r2SCAN+rVV10//rev-vdW-DF2 gives Cp/HfN(100) (Hf/N-terminated) (simulation cell of 1.03 nm² in the surface plane) (remark: not checked against measurements; the program warned about an electronic state) an average formation energy per adsorbate at a coverage of 2.9 nm⁻², relative to gas-phase CH₄ and H₂ of 4.70 eV and an average formation energy per adsorbate at a coverage of 3.9 nm⁻², relative to gas-phase CH₄ and H₂ of 4.88 eV.
r²SCAN gives an In atom (with a share of the trapped electrons; neighbours O at 2.10, 2.17, 2.31 and 2.37 Å; nearest metal In at 2.78 Å; 2.68 Å from the defect) at interstitial H (charge -1; as a hydroxyl; nearest metals Ga at 2.5 Å, In at 2.7 Å, Ga at 2.8 Å, In at 3.1 Å and Ga at 3.3 Å) in amorphous In-Ga-O with In:Ga = 1:1 (remark: such values missed their lab check, which had only other elements; a learned potential made the glass; it may ionize in a larger cell; metals trap two of the electrons, and in HSE06 such forms are almost never as stable as charge +1; includes a lasting rearrangement of the glass; the sign means little, as η is near 1) a ¹¹⁵In quadrupole coupling C_Q (eQV_zz/h) of -324 MHz and an asymmetry ηQ of the quadrupole coupling tensor of 0.91.
rev-vdW-DF2 gives *SiH₂Br → *SiHBr + *H on C54-TiSi₂(111) (Si-terminated) (remark: this method missed its lab check) an activation energy (Ea) relative to the adsorbed reactant state of 0.25 eV.
HSE06 predicts that a pair made of N at a substitutional site and Ni in an interstitial position (N(Si)–Niᵢ) in diamond cubic elemental silicon (space group Fd-3m) (lowest-energy structure taken separately for each charge) has a hydrostatic strain-induced shift in formation energy for charge state q = +1 at ΔV/V = -1.5%, with EF at the valence band maximum of -114 meV, a hydrostatic strain-induced shift in formation energy for charge state q = +1 at ΔV/V = +1.5%, with EF at the valence band maximum of 108 meV, a strain-induced change in formation energy of the defect in charge state +1 with the Fermi level at the valence band maximum, most favourable orientation, (001) biaxial strain of -2% of -163 meV, a strain-induced change in formation energy of the defect in charge state +1 with the Fermi level at the valence band maximum, most favourable orientation, (001) biaxial strain of +2% of 280 meV, a change in defect formation energy at -1% strain under uniaxial stress along [110] for charge state +1, most favorable orientation, Fermi level at the VBM of -32 meV and a change in defect formation energy at +1% strain under uniaxial stress along [110] for charge state +1, most favorable orientation, Fermi level at the VBM of 16 meV.
r2SCAN+rVV10 on rev-vdW-DF2 geometries predicts that an ordered monolayer of the phosphonic acid C4H11O3P (R-PO(OH)2 → RPO3* + H2, R = butyl) on Cu(100) (clean surface) (5.26 molecules/nm², 2 per cell) (remark: not checked against measurements) has a per-molecule reaction energy ΔEr (from the uncoated surface and gaseous reactant, ΔEr < 0 favorable) of -1.00 eV and a WF of the uncoated surface of 4.66 eV.
r2SCAN+rVV10 gives a freestanding Hf₀.₅Zr₀.₅O₂ membrane with (010) faces and 6 cation layers, derived from the monoclinic P21/c polymorph (alternating Hf/Zr layers, 1 substitution(s) of 2 F for one O per 27 Å² cell on each side) (remark: not checked against measurements) a surface energy per unit area (mean of both faces, relative to the crystal and free HF and H2O at 0 K) of 0.4 J m⁻², an excess energy over the bulk monoclinic (P21/c) polymorph and free HF and H₂O molecules at 0 K of 102.6 meV per cation, an energy of the exchange reaction between the bare film and HF, evolving H₂O, per O replaced by 2 F (negative if exothermic) of -2.183 eV, an unsigned vacuum potential jump ΔV_vac between opposite faces of 0.27 eV and an IP − IP_bare (each from the bulk valence band edge and averaged over both faces) of -0.02 eV.
RPBE//r2SCAN+rVV10 gives the reaction EtSH → SEt* + H* (dissociative adsorption) on Co(0001) surface, no adsorbates or surface termination groups (0.84 nm² slab cell) (remark: not checked against measurements) an adsorption energy before reaction (negative if bound) of -0.35 eV, an energy change on going from the separated reactants to the product of -1.11 eV and a best-site reaction energy, separated reactants to product (best of the sites found) of -1.24 eV.
r²SCAN gives an O atom (bonded to 3 In and 1 Ga; 2.50 Å from the defect) at interstitial H (charge -1; as H on metal; nearest metals In at 1.9 Å, In at 2.1 Å, Ga at 2.2 Å, Zn at 3.0 Å and Zn at 3.1 Å) in a-InGaZnO (In:Ga:Zn = 5:1:3) (remark: such values missed their lab check; a learned potential made the glass; usually not the lowest form at this charge) a ¹⁷O quadrupole coupling constant (C_Q) of 2.33 MHz and an asymmetry ηQ of the quadrupole coupling tensor of 0.46.
LAK on r2SCAN geometries gives a Ga atom (bonded to 5 O; 3.15 Å from the defect) at interstitial H (charge -1; as H on metal; nearest metals In at 1.8 Å, Ga at 1.8 Å, Zn at 2.8 Å, Ga at 3.0 Å and In at 3.1 Å) in a-InGaZnO (In:Ga:Zn = 2:3:1) (remark: such values missed their lab check; a learned potential made the glass; usually not the lowest form at this charge; the sign means little, as η is near 1) a ⁷¹Ga quadrupole coupling constant (C_Q) of -14.4 MHz.
RPBE//r2SCAN+rVV10 gives the reaction SiMe3(NMe2) → C5H14NSi* + H* (by C-H scission; SiMe3(NMe2) = (dimethylamino)trimethylsilane) on Ru(0001), with a full layer of H in fcc hollows (1.01 nm² cell) (remark: not checked against measurements) a reaction energy from the separated reactants to the adsorbed products of 1.75 eV.
HSE06-D3(BJ)//r2SCAN+rVV10 gives the reaction Hacac → acac* + H* (by O-H scission; Hacac = acetylacetone (enol)) on OH-terminated amorphous HfO₂ (6.7 OH nm⁻²) (lateral cell area: 1.19 nm²) (remark: not checked against measurements; one patch of a glass that a learned potential made) a reaction energy from the separated reactants to the adsorbed products of -1.34 eV.
r²SCAN gives an O atom (bonded to 2 In and 1 Ga; 3.13 Å from the defect) at an O vacancy holding one H (charge +1; as H on metal; the missing O was bonded to 2 In and 2 Zn; nearest metals Zn at 1.8 Å, In at 2.1 Å, In at 2.5 Å, Zn at 2.6 Å and In at 3.1 Å) in amorphous In-Ga-Zn oxide (In:Ga:Zn = 3:1:2) (remark: not checked against measurements; a learned potential made the glass; without the cell's charged background, about 0.2 eV higher per unit of positive charge; with the core hole its sign may differ) an initial-state chemical shift of the O 1s binding energy from its mean in the defect-free film of -0.31 eV and an initial-state contribution to the O 1s binding energy shift, referenced to the same atom with no defect present of -0.05 eV.
r²SCAN gives Mn on Au's site in Au (space group Fm-3m) (remark: the same calculation in PBEsol missed its lab check) a relaxation volume of -1.8 Å3, a formation energy sensitivity to equibiaxial tensile strain in the (111) plane, ∂E_form/∂ε of 9 meV/% and a formation energy change per unit tensile strain under [100] uniaxial stress of 1 meV/%.
B2GP-PLYP-D3(BJ)//ωB97X-D3(BJ) predicts that the gas-phase dissociative electron attachment e⁻ + c-C4H7F → C4H6F (SMILES F[C]1CCC1) + H⁻ (parent molecule: fluorocyclobutane) (remark: not checked against measurements) has a thermodynamic threshold (T = 0 K) of 3.63 eV.
r²SCAN predicts that an O atom (bonded to 2 In and 1 Ga; 3.22 Å from the defect) at an O vacancy (charge 0; the missing O was bonded to 2 In and 1 Ga; nearest metals Ga at 1.6 Å, In at 1.7 Å, In at 2.5 Å, In at 3.5 Å and In at 3.5 Å) in amorphous InGaZnO₄ generated with a cooling rate of 270 K/ps (remark: not checked against measurements; a learned potential made the glass; with the core hole its sign may differ) has an initial-state chemical shift of the O 1s binding energy from its mean in the defect-free film of -0.13 eV and an initial-state contribution to the O 1s binding energy shift, referenced to the same atom with no defect present of -0.10 eV.
optB88-vdW//rev-vdW-DF2 gives the reaction cyclo[CH(SiH)CHCHCHCH]* → cyclo[CH(Si)CHCHCHCH]* + H* on Si-terminated hexagonal MoSi2(10-11) (remark: not checked against measurements) an energy of reaction with all species adsorbed separately of -0.47 eV.
LAK on r2SCAN geometries gives an O atom (bonded to 3 Ga; 3.54 Å from the defect) at interstitial H (charge -1; as H on metal; nearest metals Ga at 1.6 Å, Ga at 1.7 Å, Ga at 2.5 Å, Ga at 2.6 Å and Ga at 3.2 Å) in Ga₂O₃ in the amorphous phase (remark: such values missed their lab check; a learned potential made the glass; usually not the lowest form at this charge) a ¹⁷O quadrupole coupling constant (C_Q) of 4.98 MHz.
PBEsol ΔSCF on r2SCAN+rVV10 geometries predicts that an F atom (bonded to C, and to Al of the surface) of intact adsorbed CF3COOH on bare alpha-Al₂O₃ (0001) (surface concentration Γ = 0.73 nm⁻²) (remark: not checked against measurements; at best metastable, as a reacted form is lower; a bond of the surface opens) has a F 1s binding energy shift relative to F bonded to C in gas-phase CF₃COOH of -1.32 eV.
r2SCAN ΔSCF on HSE06 geometries predicts that an O atom (bonded to 4 In at 2.15 to 2.22 Å; 4.2 Å from the defect's centre; 2.7 Å into the bixbyite In2O3 from the interface) at an O vacancy with added 2 F (charge 0; 0.8 Å into the amorphous Al2O3 from the interface) in a stack of bixbyite-In₂O₃(001)/a-Al₂O₃ heterostructure (remark: atoms' shifts narrowly missed their lab check; one small model of the interface; includes a wider rearrangement of the stack) has a core-level O 1s binding-energy shift (relative to the mean line inside the bixbyite In2O3 without the defect) of 0.27 eV.
r²SCAN gives Ti solute at the Σ13 (510)/[001] symmetrical tilt grain boundary of bcc Mo (substituted for Mo where the boundary is most open, one solute atom per 0.76 nm² of grain boundary) (remark: this method missed its lab check) an energy change on moving the solute from a substitutional site in bulk Mo to the segregation site of -0.11 eV.
binary-encounter-Bethe (BEB) theory on Hartree-Fock orbitals with an ωB97M-V threshold predicts that gaseous ZrCp(NMe2) (name: (cyclopentadienyl)(dimethylamido)zirconium) (remark: not checked against measurements; Hartree-Fock's electronic state may differ from DFT's) has a total electron impact ionisation cross-section at 50 eV of 23.5 Å², a total electron impact ionisation cross-section at 70 eV of 24.4 Å², a total electron impact ionisation cross-section at 100 eV of 23.5 Å², a total electron impact ionisation cross-section at 200 eV of 18.4 Å², a total electron impact ionisation cross-section at 500 eV of 10.7 Å² and a total electron impact ionisation cross-section at 1000 eV of 6.46 Å².
r2SCAN+rVV10 predicts that atomic F adsorbed on chlorinated rutile TiO2(110), with 2.6 terminal Cl and 2.6 bridging Cl per nm² (at an adsorbate coverage of 0.87 per square nanometre) (remark: a bond of the surface opens) has a min. d(F–Ti), adsorbate F to surface Ti of 1.95 Å.
rev-vdW-DF2 predicts that the reaction OH* → H* + O* on Rh(111) precovered with 6.0 CH3C per nm² (1.01 nm² cell) (remark: this method missed its lab check on clean surfaces' barriers) has an activation energy (Ea) relative to the adsorbed reactant state of 0.92 eV, a reverse activation barrier from the separately adsorbed products of 1.12 eV and a TS energy shift, covered minus clean surface, gas-referenced of 0.11 eV.
PBEsol gives the band of the umbrella of SiH3 bonded to O (one mode per cell) at the reacting site after the step O-H* + SiH3(NiPr2) → O-SiH3* + HNiPr2 on α-cristobalite SiO2(101) with 4.9 single silanols per nm² (1.6 nm² cell) (remark: not checked against measurements; the product may have lower forms) an infrared intensity per cell for polarization perpendicular to the surface of 150 km/mol.